Simulation summary

Co at the Σ11 (113)[1-10] symmetric tilt grain boundary in fcc Cu, one solute atom per 0.85 nm²; r²SCAN (remark: this method missed its lab check); impurity segregation energy from substitutional solution in bulk copper, energetically most favourable site (negative if bound): 0.00 eV